Calculated properties

## orthorhombic Ga3P2As (Pmn21), neutral V_Ga (next to 3 As and 1 P), cell size N_atoms = 24
r²SCAN results
mean radial displacement of the defect's first coordination shell (positive outward): -0.143 Å
maximum atomic displacement in the host lattice: 0.268 Å

## monoclinic SnSi10C (Pm), neutral V_C, cell size N_atoms = 48
r²SCAN results
mean radial displacement of the defect's first coordination shell (positive outward): -0.077 Å
maximum atomic displacement in the host lattice: 1.566 Å